First-principles data

| compound | system | method | remark | result |
|---|---|---|---|---|
| SiO2 (amorphous, 4.1 surface F per nm²) | surface Si atom (bonded to 4 O, and to N of the adsorbate; 3.1 Å below the adsorbate-free surface's top heavy atom) beside intact adsorbed BuNH2, coverage 0.69 per nm² | PBEsol ΔSCF on r2SCAN+rVV10 geometries | its lab check passed, but had no case like this; one small patch, and a learned potential made the glass; the surface is metastable, as it has a lower form | Si 2p3/2 core ionization energy (relative to the vacuum level of the surface with no adsorbate, calibrated using one experimental peak) 109.03 eV; Si 2p3/2 BE shift from the substrate signal -0.22 eV |
| pristine Si0.5Ge0.5(100) with buckled dimers in a p(2×2) arrangement | surface Si atom (bonded to 3 Ge, and to F of the adsorbate; 0.4 Å below the adsorbate-free surface's top heavy atom) beside reacted F2 (split into 2 × F (on Si)), coverage 0.82 per nm² | PBEsol ΔSCF on r2SCAN+rVV10 geometries | one random arrangement of the alloy; other products may be lower | Si 2p3/2 core ionization energy (relative to the vacuum level of the surface with no adsorbate, calibrated using one experimental peak) 105.06 eV; Si 2p3/2 BE shift from the substrate signal 0.77 eV |
| bare (0001) face of beta-Si3N4 | Si atom (in C5H16NSi2; bonded to N and 2 C, and to N of the surface) of reacted SiMe3(NHSiMe3) (split into C5H16NSi2 (on N and Si) and CH3 (on Si)), coverage 0.67 per nm² | HSE06 ΔSCF on r2SCAN+rVV10 geometries | its lab check passed, but had no case like this; the surface is metastable, as it has a lower form; other products may be lower | Si 2p3/2 core ionization energy (relative to the vacuum level of the surface with no adsorbate, calibrated using one experimental peak) 107.09 eV; Si 2p3/2 BE shift from the substrate signal 0.28 eV |
| hydrogen-passivated Si(100)-2×1 surface with a single H on every dimer atom | surface Si atom (bonded to H and 2 Si, and to Ni of the adsorbate; 0.3 Å above the adsorbate-free surface's top heavy atom) beside the adsorbed product of the step Si-H* + NiCp2 → Si-Ni(C5H5)* + CpH, coverage 0.85 per nm² | r2SCAN ΔSCF on r2SCAN+rVV10 geometries | its lab check passed, but had no case like this; the product may have lower forms | Si 2p3/2 core ionization energy (relative to the vacuum level of the surface with no adsorbate, calibrated using one experimental peak) 104.19 eV; Si 2p3/2 BE shift from the substrate signal 0.34 eV; Si 2p3/2 CLS in the initial-state approximation, relative to the substrate peak 0.16 eV; final-state term of ΔE_B(Si 2p3/2) relative to the substrate peak 0.18 eV |